Simulation summary

formula & space group & method & result \\
\hline
W3TeS5 & P321 & r²SCAN+rVV10 & net magnetic moment 0.00 μB per atom \\
LiBaCuF6 & P312 & r²SCAN+U & shear modulus 22 GPa; Young's modulus 59 GPa \\